Calculated properties

Crystal, System, Functional, Remark, Result
pristine (111) facet of Pt, "ordered monolayer of the phosphonic acid C10H6F17O3P (R-PO(OH)2 → RPO3H* + ½ H2, R = 1H,1H,2H,2H-perfluorodecyl), 2.5 molecules/nm², 1 per cell", rev-vdW-DF2, -, count of tail torsion angles in the gauche state 0 per cell; average number of bonds formed with the substrate 2 per molecule; average O–Pt bond length (molecule–surface) 2.15 Å
bare m-ZrO2(-111) surface, "ordered monolayer of the alcohol C4H10O (R-OH → RO* + H*, R = butyl, H* on a surface anion), 4.51 molecules/nm², 2 per cell", rev-vdW-DF2, "protons moved, so the layer isn't quite the equation's product", count of tail torsion angles in the gauche state 0 per cell; average number of bonds formed with the substrate 1 per molecule; average O–Zr bond length (molecule–surface) 2.21 Å
pristine α-Al2O3(1-102), "ordered monolayer of the alcohol C18H38O (R-OH → RO* + H*, R = octadecyl, H* on a surface anion), 2.74 molecules/nm², 2 per cell", rev-vdW-DF2, -, count of tail torsion angles in the gauche state 0 per cell; average number of bonds formed with the substrate 1 per molecule; average O–Al bond length (molecule–surface) 1.81 Å
pristine (111) facet of Al, "ordered monolayer of the carboxylic acid C12H24O3 (R-COOH → RCOO* + ½ H2, R = 11-hydroxyundecyl), 3.63 molecules/nm², 1 per cell", rev-vdW-DF2, -, count of tail torsion angles in the gauche state 0 per cell; average number of bonds formed with the substrate 2 per molecule; average O–Al bond length (molecule–surface) 1.92 Å